Calculated properties

| formula | space group | case | method | magnetic moment [Bohr magnetons per atom] |
|---|---|---|---|---|
| Mn3Tl2Te6O18 | P-1 | - | PBE+U | 0.2 |
| Fe2Co3Ni3 | P-4m2 | - | r²SCAN+rVV10 | 1.6 |
| MnZnO2 | Pmc2_1 | - | PBE+U | 1.2 |
| RuCo2Ni | P4/mmm | - | LAK | 1.6 |
| CaMnBi2 | I-4m2 | - | DFT-PBE | 0.0 |
| MnS2 | Fd-3m | spins ferromagnetic | DFT-PBE | 0.9 |
| Re3Co5 | Pmm2 | on the lattice of Re3Ru5 | DFT (LDA) | 0.7 |
| BaNi4Cu5Ge4 | I4/mcm | - | DFT-PBE | 0.0 |
| Sr2CoO2I2 | - | sheet | DFT-PBE | 0.4 |
| Co4Pd3Ni | Amm2 | -3% biaxial strain in the (001) plane, other dimensions held | DFT-PBEsol | 1.1 |
| PtCuCo | F-43m | - | DFT-PBEsol | 0.8 |
| filled skutterudite LaFe4Sb12 | - | - | DFT (r2SCAN) | 0.1 |
| MoVTe4 | P-6m2 | - | DFT-PBE | 0.2 |
| CdCl2-type NiCl2 | - | at 3 GPa | LDA+U | 0.7 |
| Rb6NiHgBi4 | Pmmn | - | DFT-PBE | 0.0 |
| Na2MnF4 | I4/mmm | - | r²SCAN+rVV10 | 0.0 |